Simulation summary

Calculations on Co at the Σ9 (221)[1-10] symmetric tilt grain boundary in fcc Rh (substituting for Rh, 2.31 solute atoms per nm²) with LDA yield a Co solute magnetic moment of 1.28 μ_B.
Calculations on Co_Sc substitutional defect at the Σ11 (113)/[1-10] symmetric tilt GB in L1₂ Al<sub>3</sub>Sc (0.9 solute atoms per nm²) with LDA (remark: the functionals differ on the solute's moment) yield a Co solute magnetic moment of 0.00 μ_B.